Computed values

Crystal  System  Method  Remark  Work function after adsorption [eV]
Ir(111) with a quarter monolayer of O adsorbed at fcc hollows in a (2×2) pattern  reacted hexafluorobutadiene (split into F (on Ir) and C4F5 (on Ir and O)), surface concentration Γ = 0.98 nm⁻²  r2SCAN on r2SCAN+rVV10 geometries  other products may be lower  6.34